Calculated properties

formula & space group & system & functional & result \\
\hline
Pd2Co3In3 & P-62m & - & r²SCAN & crystal density 9.132 g/cm^3; ⟨d$_{NN}$⟩ 2.552 Å; unit-cell edge length a 6.339 Å; c-axis length 3.836 Å; average Co-site bond length (12 nearest neighbors) 2.931 Å \\
ScCo$_{2}$Sn & Fm$\bar{3}$m & -1.5% (001) biaxial strain & r²SCAN & crystal density 8.066 g/cm^3; ⟨d$_{NN}$⟩ 2.661 Å; shortest bond length from Sc to its first coordination sphere 2.661 Å; longest Sc bond length in the first coordination shell 2.661 Å; strain along the (001) plane normal 1.302 % \\